crystal & case & method & remark & result \\
\hline
clean (0001) surface of ruthenium & reaction [C2H3O2]* + HfCp2Me2 → Me* + [C2H3O2]Hf(C5H5)2Me* (HfCp2Me2 = bis(cyclopentadienyl)dimethylhafnium) at a full inhibitor layer of acetic acid (bound by AcOH → C2H3O2* + ½ H2; 7.6 per nm²), 1.57 nm² supercell & rev-vdW-DF2//r2SCAN+rVV10 & not checked against measurements; from a constrained structure, not a true saddle & transition-state energy relative to the separated reactants 4.56 eV; activation energy E_a referenced to the adsorbed state 4.97 eV \\
amorphous SiO2 with 4.1 OH per nm² & reaction O-[C3H9Si]* + Si(NCO)4 → O-Si(NCO)3* + [C3H9Si]NCO at a full inhibitor layer of (dimethylamino)trimethylsilane (bound by SiMe3(NMe2) + H* → SiC3H9* + C2H7N; 2.8 per nm²), less one molecule per cell,, 1.45 nm² cell & HSE06-D3(BJ)//r2SCAN+rVV10 & not checked against measurements; one patch of a glass that a learned potential made; the slab has a lower form & transition-state energy relative to the separated reactants 1.69 eV; activation energy E_a referenced to the adsorbed state 2.61 eV; E(adsorbed products) − E(separated reactants) -0.52 eV; reaction energy from the separated reactants to the separated products -0.08 eV \\
a-HfO2 slab with 6.7 surface OH per nm² & reaction Hf(NMe2)4 → HfC8H24N4(H)* (in which the surface's O-H bond parts, with what it took from the surface in brackets; Hf(NMe2)4 = tetrakis(dimethylamido)hafnium) at a full inhibitor layer of (dimethylamino)dimethyl(3,3,3-trifluoropropyl)silane (bound by SiMe2(C2H4CF3)(NMe2) + H* → SiC5H10F3* + C2H7N; 1.7 per nm²), 1.19 nm² supercell & HSE06-D3(BJ)//r2SCAN+rVV10 & not checked against measurements; one patch of a glass that a learned potential made & transition-state energy relative to the separated reactants -0.08 eV; activation energy E_a referenced to the adsorbed state 0.76 eV \\
clean (100) surface of TiN & reaction TiI4 → TiI3* + I* at a full inhibitor layer of aniline (bound by aniline → C6H6N* + ½ H2; 4.5 per nm²), 1.78 nm² supercell & r2SCAN+rVV10 & not checked against measurements; an unconfirmed saddle & transition-state energy relative to the separated reactants 1.38 eV; activation energy E_a referenced to the adsorbed state 1.91 eV; change in transition-state energy due to the inhibitor (inhibited − uninhibited, most favorable site on each) 5.12 eV \\